formula	symmetry	theory	interband ε_2 averaged over 800–2500 nm
Sn₂Pd₉Ca	No. 123	r2SCAN	44
Cu₂Pt₄Rh₃	No. 12	r2SCAN	91